MnIr₂Al₃ (space group P4/mmm, tetragonal), Hg-for-Al substitution (8-fold site), 1-in-12 replacement by DFT-LDA => density of states within about 0.4 eV of the Fermi level 0.444 states/eV per atom, spin polarisation near the Fermi level -26.31 %, net spin moment of the cell 8.382 μB, largest spin moment on one atom 2.086 μB
Sc₆N₅ (space group C2/m, monoclinic), neutral N-site vacancy (site 3 of 3), Sc-rich environment, 33 atoms per supercell by optB86b-vdW (remark: doubtful: it includes the strain energy of another functional's geometry) => formation energy 0.17 eV
AlNbO4 (space group C2/c), (110) surface, 8.6 Å film by HSE06 hybrid DFT => ionization potential 7.24 eV
Cu2ZnGeTe4 (space group I-4), Ca substituting for Cu (site 2 of 2), 1 in 8 by DFT (PBEsol) => substitution energy -1.51 eV
MgPd₂Zn (space group P4/mmm, tetragonal) by DFT (PBEsol) => bulk modulus 130 GPa
LaSb (space group P4/mmm) by r2SCAN+rVV10 (remark: doubtful) => density of states within about 0.2 eV of the Fermi level 0.403 states/eV per atom, mean Fermi velocity 3.889 10⁵ m/s
Ta2As3P (space group C2/m) by DFT (PBEsol) => density of states within about 0.4 eV of the Fermi level 0.140 states/eV per atom
Cu4Al3GaSe2Te6 (space group P1) by N12 (remark: doubtful: it includes the strain energy of another functional's geometry) => formation energy -0.27 eV/atom
Pd2Ge (space group I4/mmm), neutral Pd vacancy, 24-atom cell by HSE06 hybrid DFT => density of states within about 0.4 eV of the Fermi level 0.303 states/eV per atom
Mg₃WO₆ (space group R3̄, rhombohedral) by DFT (PBEsol) => bulk modulus 140 GPa
Y₂AuAg₃ (space group P4mm, tetragonal), Ca-for-Y substitution (next to 6 Ag and 4 Au), 1-in-8 replacement by DFT (PBEsol) => density of states within about 0.4 eV of the Fermi level 0.372 states/eV per atom
Au₆Ag₅Cu (space group Immm, orthorhombic) by r2SCAN meta-GGA => density of states within about 0.4 eV of the Fermi level 0.261 states/eV per atom
TaW₂Mo (space group Immm, orthorhombic), (010) surface plane, slab thickness = 8.9 Å by DFT-LDA => density of states within about 0.2 eV of the Fermi level 0.679 states/eV per atom
RuAgCu2 (space group P3m1), (11-20) surface, 8.0 Å film by r2SCAN meta-GGA (remark: doubtful) => surface energy 1.55 J/m2
MgY2Ni (space group P4/mmm) by HSE06 hybrid DFT => density of states within about 0.4 eV of the Fermi level 0.570 states/eV per atom
HfCo₄As₂ (space group P4₂/mnm, tetragonal), (100) surface plane, slab thickness = 3.5 Å by HISS (remark: doubtful: it includes the strain energy of another functional's geometry) => surface energy 1.26 J/m2
FeNiSe₄ (space group P2₁/c, monoclinic), (001) surface plane, slab thickness = 11.5 Å by MACE-MPA-0 (machine-learned potential) => surface energy 0.44 J/m2
Cs₂La₂SnPbF₁₂ (space group P3, trigonal) by PET-MAD-S 1.6 (machine-learned potential) => shear modulus (Hill average) 19.74 GPa, Young's modulus (Hill average) 52.12 GPa, highest zone-centre vibration of the computed cell 404.5 cm⁻¹, energy of mixing from CsLaPbF6 and CsLaSnF6 in the P321 structure 1.521 meV/atom, Poisson's ratio (Hill average) 0.320, longitudinal speed of sound in a polycrystal 3.593 km/s
K₈Na₃Tl₁₃ (space group R3̄m, rhombohedral), neutral interstitial K, simulation box of 24 atoms by r2SCAN+SOC (remark: doubtful: the average over energy may be far from the value at the Fermi level itself, and can even change the other way) => density of states within about 0.4 eV of the Fermi level 0.273 states/eV per atom
ScOCl (space group Pmmn, orthorhombic), sheet, 3 monolayers by rVV10 => ionization potential 8.36 eV
TiTaWAl (space group F4̄3m, cubic), (110) surface plane, slab thickness = 9.0 Å by rMS-RPBEl (remark: doubtful: it includes the strain energy of another functional's geometry) => surface energy 2.27 J/m2
Sn₆CuAg₅ (space group R3̄, rhombohedral) by HSEsol => volume 21.7 Å³/atom
RbMnP (space group P4/nmm), neutral H interstitial, 24-atom cell by PBEsol+DMFT => largest lasting moment of a d shell in the paramagnet 1.849 μB, largest instantaneous moment of a d shell 2.562 μB
PdNi2B (space group Cmcm), Ga substituting for B, 1 in 6 by PET-MAD-S 1.6 (machine-learned potential) => substitution energy 0.64 eV
Cd4ZnSeTe4 (space group I-4m2), In substituting for Cd (next to 4 Te), 1 in 20 by r2SCAN meta-GGA (remark: doubtful) => substitution energy 1.01 eV
Au6In (space group P4/mmm), Mg substituting for In, 1 in 4 by r2SCAN+SOC (remark: doubtful: the k-mesh, or the interpolation on it, may be too coarse) => density of states within about 0.4 eV of the Fermi level 0.304 states/eV per atom
Pb8SSe3Te4 (space group R-3m), neutral H interstitial, 32-atom cell by HSE06 hybrid DFT => calculated widest gap near the Fermi level 0.739 eV, calculated gap between filled and empty levels 0.000 eV
LaAlSi₂ (space group P3̄m1, trigonal), (112̄0) surface plane, slab thickness = 8.3 Å by BEEF-vdW => calculated band gap 0.00 eV
CsCuBr₃ (space group C222₁, orthorhombic), neutral Cs-site vacancy (18-fold site), vs. pure elements, 40 atoms/cell by SOGGA (remark: doubtful: it includes the strain energy of another functional's geometry) => formation energy 4.32 eV
Ti₃Pd₅ (space group P4/mmm, tetragonal), Hf-for-Ti substitution (next to 9 Pd and 5 Ti), 1-in-12 replacement by HISS => density of states within about 0.4 eV of the Fermi level 0.415 states/eV per atom
SnGe₁₁ (space group C222, orthorhombic) by WC => density of states within about 0.4 eV of the Fermi level 0.059 states/eV per atom
VPdTe₄ (space group Cm, monoclinic) by HSE03 => largest spin moment on one atom 1.659 μB